{"compound": "Al2Zn2Ba", "space_group": "P4/nmm, tetragonal", "method": "DFT (r2SCAN)", "E_f [eV atom⁻¹]": -0.25}
{"compound": "Ti3C2As", "space_group": "P63/mmc, hexagonal", "method": "linear response in PBEsol", "electron-phonon coupling constant λ": 0.66}